Computed values

Si_Ga defect near the interface of Si₃N₄ with the polar faces of GaN, 4.0 Å deep in GaN from interface 2, the N-polar (0001̄) face of GaN in contact with Si₃N₄, 4-fold N coordinated | HSE (remark: one site in one model; shallow levels aren't counted) | stable charge state across the GaN band gap 1 e
interstitial H near the SiO₂/GaN(11̄00) interface, distance to interface 1 = 2.1 Å, in a-SiO₂, CN(O) = 1 at q = +1, CN(Ga) = 1 at q = -1 | HSE (remark: one site in one model; shallow levels aren't counted) | stable charge state across the GaN band gap 1 e